DFT results

[GGA-PBEsol] orthorhombic Mn₃FeNi₂Al₆ (space group Cmmm): net magnetic moment μ = 0.5 μB/atom
[PET-OMAD-S (machine-learned potential)] monoclinic HfTiVSi₆ (space group Cm) (remark: doubtful: it relaxed to a cell whose proportions differ from the given one's by over 8%; without LO-TO splitting): highest optical phonon frequency at Γ = 354 cm^-1
[HSE] tetragonal BSi₂As (space group I-42d): computed energy band gap = 0.7 eV
[r²SCAN+D3(BJ)-ATM] trigonal CdBr₂ (space group P3m1): cell volume per atom = 29 Å³ per atom
[r²SCAN] orthorhombic Cs₂Sn₂Cl₅I (space group Amm2), -1% biaxial strain in the (001) plane: ΔE vs. the undeformed cell = 1.232 meV/atom, average in-plane normal stress (+ tensile, − compressive) = -0.538 GPa
[rev-vdW-DF2] tetragonal Fe₂Ni₃Pd (space group P4/mmm): net magnetic moment μ = 1.2 μB/atom
[SCAN] cubic MgZn₃Te₄ (space group P-43m) (remark: doubtful: it includes the strain energy of another functional's geometry): excess enthalpy over a mechanical mixture of F-43m ZnTe and F-43m MgTe = 17.75 meV/atom
[r²SCAN] orthorhombic In₂BiSbS₆ (space group Pmn2₁): cell volume per atom = 25 Å³ per atom
[r²SCAN+D3(BJ)] monoclinic Cu₄SnSiS₆ (space group Cm), -1.2% biaxial strain in the (001) plane: cell volume per atom = 18 Å³ per atom
[r²SCAN-L] tetragonal HfTiZnIn (space group P4mm): computed energy band gap = 0.0 eV
[r²SCAN+D3(BJ)-ATM] orthorhombic CsRbLi₂Zn₂O₄ (space group C222): ΔH_f = -1.7 eV atom⁻¹
[r²SCAN] monoclinic PtSi₃C₃Sn (space group Pm): avg. NN distance at the Pt site (4 neighbors) = 2.324 Å
[MACE-MPA-0 (machine-learned potential)] cubic Ca₆HfSe₈ (space group Fm-3m): ΔH_f = -1.9 eV atom⁻¹
[rVV10] SnZnSeTe (space group Pmn21): bulk modulus K = 21 GPa
[GGA-PBEsol] Sc2Al3 (space group P4/m): cell volume per atom = 18 Å³ per atom
[PBEsol+D3(BJ)] tetragonal MgIn₂Te₄ (space group P-42m): ΔH_f = -0.4 eV atom⁻¹